DFT results

When the (110) surface of VPtGa [I4mm] (5.9 Å film) is calculated with HSEsol, the calculated band gap E_g is 0.0 eV.